Calculated properties

MoSn2 in P6222, hexagonal, (0001) surface, 12.3 Å thin film
functional: SCAN
remark: doubtful: it includes the strain energy of another functional's geometry
surface energy: 1.15 J/m2

D023 HfAl3, (1 0 0) surface, 6.0 Å thin film
functional: GGA-PBE
surface energy: 1.71 J/m2

ZrRuP in Pnma, (010) surface, 5.8 Å film
functional: GGA-PBE
remark: doubtful: it includes the strain energy of another functional's geometry
surface energy: 2.25 J/m2

Zr2CN in P4/mmm, tetragonal, (1 1 0) surface, 11.6 Å thin film
functional: GGA-PBE
surface energy: 1.45 J/m2

MoNiSi in F-43m, cubic, (1 1 0) surface, 7.9 Å thin film
functional: GGA-PBE
surface energy: 1.71 J/m2

AgSe in F-43m, (110) surface, 14.8 Å film
functional: PW91
remark: doubtful: it includes the strain energy of another functional's geometry
surface energy: 0.26 J/m2

FeB-type MnB in Pnma, orthorhombic, (0 0 1) surface, 6.1 Å thin film
functional: rev-vdW-DF2
remark: doubtful: it includes the strain energy of another functional's geometry
surface energy: 3.62 J/m2

TaNbO5 in P21/m, monoclinic, (0 1 0) surface, 3.8 Å thin film
functional: MACE-MPA-0+D3(BJ) (machine-learned potential)
surface energy: 0.73 J/m2

pyrite-type PdSe2, (1 0 0) surface, 12.4 Å thin film
functional: DFT-LDA
remark: doubtful: it includes the strain energy of another functional's geometry
surface energy: 0.51 J/m2

zeta-Fe2N-type CV2, (0 1 0) surface, 5.7 Å thin film
functional: GGA-PBEsol
surface energy: 3.72 J/m2

Al2Cu in P-3m1, trigonal, (11-20) surface, 5.7 Å thin film
functional: r²SCAN
surface energy: 1.16 J/m2

Ti3Cr3S in Cm, monoclinic, (0 1 0) surface, 3.8 Å thin film
functional: PET-OMat-S (machine-learned potential)
surface energy: 1.90 J/m2